SevenNet-0 (machine-learned potential) predicts that SnSi₂O₆ (C222) (P2 ordering, 33% unlike pairs) (remark: doubtful: a label or description may not fit the structure that was computed) has an energy relative to the C222 order with 67% unlike pairs of 24.05 meV/atom.